| compound | space group | system | theory | remark | electron effective mass [m_e] |
|---|---|---|---|---|---|
| zirconium tin selenide (ZrSn₂Se₆) | P3̄m1 | - | DFT-LDA | - | 0.42 |
| cadmium zinc mercury sulfide (CdZn₂HgS₄) | I4̄ | on the lattice of CdZn2HgSe4 | DFT (r2SCAN) | - | 0.12 |
| AlGeLiO₆Si | P2 | +1% biaxial strain in the (010) plane, other dimensions held | hybrid DFT (HSE06) | - | 0.51 |
| C₁₀H₂I₂O₂S₂ | P2₁/c | at 4.5 GPa | HSE12 | doubtful | 1.72 |
| C₅H₅BrClN | Pca2₁ | at 2 GPa | rVV10 | - | 2.74 |
| C₄H₈N₂S₂ | C2/c | at 2 GPa | r²SCAN+rVV10 | - | 1.17 |
| C8H6CrSe4 | P-1 | - | DFT-LDA | doubtful | 1.47 |
| BMg₂N₃Zn | P6₃/mmc | -0.75% biaxial strain in the (0001) plane | DFT (r2SCAN) | - | 0.25 |
| rubidium tantalum telluride (Rb₃TaTe₄) | I4̄3m | +3.6% biaxial strain in the (001) plane, other dimensions held | MS1 | - | 0.90 |
| Li₅O₅Sb | C2/m | - | DFT-LDA | - | 0.56 |
| AgBC₄N₄ | P4̄3m | at 6 GPa | hybrid DFT (HSE06) | - | 2.64 |
| Bi₂GeTe₄ | R3̄m | +1% biaxial strain in the (10-10) plane | DFT-LDA | - | 0.13 |